Computed values

According to r2SCAN, monoclinic Ca3 Rh2 Zn4 [C2/m] has a G of 25.7 GPa, a Young modulus of 66.8 GPa, a Poisson ratio (ν) of 0.30, a ρ of 5.33 g/cm^3, a bulk modulus of elasticity of 54.6 GPa and an elastic anisotropy (universal index) of 0.53. At the r²SCAN+rVV10 level, Ti2IrSe6 [C2/m] shows a G of 20.3 GPa, a Young modulus of 51.8 GPa, a Poisson ratio (ν) of 0.28, a ρ of 6.47 g/cm^3, a bulk modulus of elasticity of 33.3 GPa and an elastic anisotropy (universal index) of 3.8. In the lab, Br3 Cd1 Rb1 (Pnma) shows a density of 4.68 g/cm³ (NH4CdCl3 type). At the r²SCAN+rVV10 level, orthorhombic Br3 Cd1 Rb1 [Pnma] shows a G of 10.8 GPa, a Young modulus of 27.9 GPa, a Poisson ratio (ν) of 0.29, a ρ of 4.73 g/cm^3, a bulk modulus of elasticity of 22.2 GPa and an elastic anisotropy (universal index) of 0.47. According to r2SCAN, orthorhombic Ge2 Ni8 Si1 [Immm] has a G of 76.7 GPa, a Young modulus of 204 GPa, a Poisson ratio (ν) of 0.33, a ρ of 8.56 g/cm^3, a bulk modulus of elasticity of 199 GPa and an elastic anisotropy (universal index) of 1.0. At the r²SCAN+rVV10 level, Au2GaTe3 [Cc] shows a G of 14.4 GPa, a Young modulus of 40.1 GPa, a Poisson ratio (ν) of 0.39, a ρ of 7.95 g/cm^3, a bulk modulus of elasticity of 59.7 GPa and an elastic anisotropy (universal index) of 1.4. At the r2SCAN level, tetragonal Ni1 Ru2 Y3 [P4/mmm] shows a G of 48.8 GPa, a Young modulus of 127 GPa, a Poisson ratio (ν) of 0.30, a ρ of 7.53 g/cm^3, a bulk modulus of elasticity of 108 GPa and an elastic anisotropy (universal index) of 0.40. According to r2SCAN, cubic Co1 Mg1 Rh1 Zr1 [F-43m] has a G of 59.6 GPa, a Young modulus of 155 GPa, a Poisson ratio (ν) of 0.30, a ρ of 7.36 g/cm^3, a bulk modulus of elasticity of 131 GPa and an elastic anisotropy (universal index) of 0.18. At the r2SCAN level, monoclinic Ag1 O8 S2 Sc1 [C2/m] shows a G of 20.3 GPa, a Young modulus of 51.6 GPa, a Poisson ratio (ν) of 0.27, a ρ of 3.48 g/cm^3, a bulk modulus of elasticity of 21.3 GPa and an elastic anisotropy (universal index) of 4.0. In the lab, Fe2 O13 V4 (phase not stated) shows a density of 3.12 g/cm³ (crystalline phase). At the r²SCAN+U level, monoclinic Fe2 O13 V4 [P2_1/c] shows a G of 28.7 GPa, a Young modulus of 70.5 GPa, a Poisson ratio (ν) of 0.23, a ρ of 3.10 g/cm^3, a bulk modulus of elasticity of 35.8 GPa and an elastic anisotropy (universal index) of 1.6. At the r2SCAN level, Cs2Cu(SeO4)2·4H2O [P21/c] shows a G of 9.9 GPa, a Young modulus of 25.7 GPa, a Poisson ratio (ν) of 0.30, a ρ of 3.42 g/cm^3, a bulk modulus of elasticity of 21.0 GPa and an elastic anisotropy (universal index) of 0.78. At the r2SCAN level, hexagonal Ba3 O9 Rh2 Zr1 [P6_3/mmc] shows a G of 63.5 GPa, a Young modulus of 166 GPa, a Poisson ratio (ν) of 0.31, a ρ of 6.77 g/cm^3, a bulk modulus of elasticity of 141 GPa and an elastic anisotropy (universal index) of 0.16. According to r2SCAN, hexagonal Ba2 Mg12 Si7 [P-6] has a G of 40.4 GPa, a Young modulus of 97.0 GPa, a Poisson ratio (ν) of 0.20, a ρ of 2.76 g/cm^3, a bulk modulus of elasticity of 54.3 GPa and an elastic anisotropy (universal index) of 0.09. According to r²SCAN+rVV10, triclinic C20H17ClN2O4 [P1] has a G of 4.7 GPa, a Young modulus of 12.8 GPa, a Poisson ratio (ν) of 0.36, a ρ of 1.53 g/cm^3, a bulk modulus of elasticity of 13.5 GPa and an elastic anisotropy (universal index) of 3.8. At the r2SCAN level, tetragonal Mg1 Pt1 Zr2 [P4mm] shows a G of 47.6 GPa, a Young modulus of 123 GPa, a Poisson ratio (ν) of 0.29, a ρ of 8.27 g/cm^3, a bulk modulus of elasticity of 95.3 GPa and an elastic anisotropy (universal index) of 0.94. At the r2SCAN level, tetragonal B8 Ga2 Y5 [P4/mbm] shows a G of 84.7 GPa, a Young modulus of 205 GPa, a Poisson ratio (ν) of 0.21, a ρ of 5.13 g/cm^3, a bulk modulus of elasticity of 117 GPa and an elastic anisotropy (universal index) of 0.14. According to r2SCAN, tetragonal Hf2 N2 Rh1 [I4/mmm] has a G of 151 GPa, a Young modulus of 382 GPa, a Poisson ratio (ν) of 0.26, a ρ of 13.2 g/cm^3, a bulk modulus of elasticity of 269 GPa and an elastic anisotropy (universal index) of 0.36. At the r²SCAN+U+rVV10 level, monoclinic Cl3 Cr1 Rb1 [C2/c] shows a G of 8.2 GPa, a Young modulus of 21.6 GPa, a Poisson ratio (ν) of 0.32, a ρ of 3.12 g/cm^3, a bulk modulus of elasticity of 19.6 GPa and an elastic anisotropy (universal index) of 2.9. At the r²SCAN+rVV10 level, monoclinic Br2 Ge1 [P2_1/c] shows a G of 8.1 GPa, a Young modulus of 20.3 GPa, a Poisson ratio (ν) of 0.26, a ρ of 4.32 g/cm^3, a bulk modulus of elasticity of 13.5 GPa and an elastic anisotropy (universal index) of 0.66. At the r2SCAN level, triclinic Nd2 O13 Te2 W2 [P-1] shows a G of 45.8 GPa, a Young modulus of 113 GPa, a Poisson ratio (ν) of 0.24, a ρ of 7.00 g/cm^3, a bulk modulus of elasticity of 69.3 GPa and an elastic anisotropy (universal index) of 0.38. At the r²SCAN+U level, trigonal F6 Mg1 Sr1 V1 [P-31c] shows a G of 27.9 GPa, a Young modulus of 74.1 GPa, a Poisson ratio (ν) of 0.33, a ρ of 3.59 g/cm^3, a bulk modulus of elasticity of 71.2 GPa and an elastic anisotropy (universal index) of 1.1. At the r2SCAN level, Sc2HfP [Cmcm] shows a G of 64.3 GPa, a Young modulus of 158 GPa, a Poisson ratio (ν) of 0.23, a ρ of 6.31 g/cm^3, a bulk modulus of elasticity of 96.4 GPa and an elastic anisotropy (universal index) of 0.33. At the r²SCAN+rVV10 level, triclinic C5H4O2N4 [P-1] shows a G of 11.4 GPa, a Young modulus of 29.0 GPa, a Poisson ratio (ν) of 0.27, a ρ of 1.84 g/cm^3, a bulk modulus of elasticity of 16.4 GPa and an elastic anisotropy (universal index) of 9.2. According to r2SCAN, orthorhombic Co2 Ga1 Tb6 [Immm] has a G of 28.1 GPa, a Young modulus of 72.0 GPa, a Poisson ratio (ν) of 0.28, a ρ of 8.65 g/cm^3, a bulk modulus of elasticity of 55.0 GPa and an elastic anisotropy (universal index) of 0.03. At the r2SCAN level, tetragonal Mg6 Sn2 Sr1 [P4/mmm] shows a G of 25.2 GPa, a Young modulus of 62.6 GPa, a Poisson ratio (ν) of 0.24, a ρ of 3.37 g/cm^3, a bulk modulus of elasticity of 40.7 GPa and an elastic anisotropy (universal index) of 0.12. According to r2SCAN, tetragonal Mg1 Nb1 O6 Ru1 [P4_2nm] has a G of 87.3 GPa, a Young modulus of 227 GPa, a Poisson ratio (ν) of 0.30, a ρ of 5.24 g/cm^3, a bulk modulus of elasticity of 186 GPa and an elastic anisotropy (universal index) of 1.8. At the r2SCAN level, tetragonal Ni2 P4 Zr9 [P4/mbm] shows a G of 82.7 GPa, a Young modulus of 209 GPa, a Poisson ratio (ν) of 0.26, a ρ of 6.59 g/cm^3, a bulk modulus of elasticity of 146 GPa and an elastic anisotropy (universal index) of 0.25. Measurements on CsHoZnTe3 (Cmcm) find a density of 5.847 g/cm³ (orthorhombic, 153 K, calculated from X-ray cell). At the r²SCAN+rVV10 level, CsHoZnTe3 [Cmcm] shows a G of 15.3 GPa, a Young modulus of 37.6 GPa, a Poisson ratio (ν) of 0.23, a ρ of 5.86 g/cm^3, a bulk modulus of elasticity of 22.1 GPa and an elastic anisotropy (universal index) of 1.1. At the r2SCAN level, monoclinic Ag2 O4 Ru1 [C2/m] shows a G of 38.2 GPa, a Young modulus of 103 GPa, a Poisson ratio (ν) of 0.35, a ρ of 7.16 g/cm^3, a bulk modulus of elasticity of 99.7 GPa and an elastic anisotropy (universal index) of 1.9. At the r2SCAN level, orthorhombic Co2 Ga8 Mn1 [Cmmm] shows a G of 53.9 GPa, a Young modulus of 135 GPa, a Poisson ratio (ν) of 0.25, a ρ of 6.81 g/cm^3, a bulk modulus of elasticity of 88.0 GPa and an elastic anisotropy (universal index) of 0.54. At the r2SCAN level, BaAg2S2 [I4/mmm] shows a G of 23.4 GPa, a Young modulus of 62.0 GPa, a Poisson ratio (ν) of 0.33, a ρ of 6.09 g/cm^3, a bulk modulus of elasticity of 59.9 GPa and an elastic anisotropy (universal index) of 0.46. At the r2SCAN level, cubic B6 Ni21 Ti2 [Fm-3m] shows a G of 102 GPa, a Young modulus of 269 GPa, a Poisson ratio (ν) of 0.32, a ρ of 8.26 g/cm^3, a bulk modulus of elasticity of 249 GPa and an elastic anisotropy (universal index) of 0.01. At the r2SCAN level, Na2WO2F4 [Pbcn] shows a G of 17.8 GPa, a Young modulus of 46.5 GPa, a Poisson ratio (ν) of 0.31, a ρ of 4.52 g/cm^3, a bulk modulus of elasticity of 40.7 GPa and an elastic anisotropy (universal index) of 0.24.